At the HSE06 level, tetragonal AgCuAl$_4$ (space group No. 124) shows a density of states within about 0.4 eV of the Fermi level of 0.274 states/eV per atom.
At the rVV10 level, orthorhombic Sn$_2$S$_3$Te (space group No. 31) shows a density of states within about 0.4 eV of the Fermi level of 0.221 states/eV per atom.
According to r2SCAN, cubic Sn$_3$InO (space group No. 221) has a density of states within about 0.4 eV of the Fermi level of 0.351 states/eV per atom and a highest zone-centre vibration of the computed cell of 246.5 cm⁻¹.
According to r2SCAN, monoclinic Nb$_2$GaB (space group No. 8) has a density of states within about 0.4 eV of the Fermi level of 0.350 states/eV per atom and a highest zone-centre vibration of the computed cell of 682.9 cm⁻¹.
According to rSCAN, perovskite-type Sc$_3$BIn has a density of states within about 0.4 eV of the Fermi level of 0.919 states/eV per atom.
According to r2SCAN+SOC, monoclinic V$_2$Pd$_8$NiRu (space group No. 12) (+2.4% [010] uniaxial strain) has a density of states within about 0.4 eV of the Fermi level of 1.066 states/eV per atom.
According to r2SCAN+D3(BJ), tetragonal HfNb$_2$O$_4$ (space group No. 141) (remark: doubtful: this method may have relaxed the cell to another structure than the given one) has a density of states within about 0.4 eV of the Fermi level of 0.289 states/eV per atom.
According to optB88-vdW, A15 Mo$_3$Sn (space group No. 223) has a density of states within about 0.4 eV of the Fermi level of 0.622 states/eV per atom.
At the PBEsol level, orthorhombic HfNb$_3$Sn$_2$ (space group No. 38) (remark: doubtful: it relaxed to a cell whose proportions differ from the given one's by over 8%) shows a density of states within about 0.4 eV of the Fermi level of 0.691 states/eV per atom, a shear modulus (Hill average) of 76.50 GPa, a Young's modulus (Hill average) of 196.8 GPa, a highest zone-centre vibration of the computed cell of 211.3 cm⁻¹, an energy of mixing from Nb2Sn and Hf2Sn in the I4/mmm structure of 18.19 meV/atom and a Poisson's ratio (Hill average) of 0.286.
At the LDA level, rhombohedral Y$_6$BiO$_{12}$ (space group No. 148) (-0.8% [0001] uniaxial strain) shows a density of states within about 0.4 eV of the Fermi level of 0.576 states/eV per atom.
According to WC, orthorhombic CrTiHfN$_3$ (space group No. 44) has a density of states within about 0.4 eV of the Fermi level of 0.377 states/eV per atom, a spin polarisation near the Fermi level of -9.24 % and a largest spin moment on one atom of 2.355 μB.
According to LDA, Sc6SiGeC2 (space group Fm-3m) has a density of states within about 0.4 eV of the Fermi level of 0.450 states/eV per atom, a shear modulus (Hill average) of 94.22 GPa, a Young's modulus (Hill average) of 224.1 GPa, a highest zone-centre vibration of the computed cell of 592.6 cm⁻¹, a Poisson's ratio (Hill average) of 0.189 and a longitudinal speed of sound in a polycrystal of 7.850 km/s.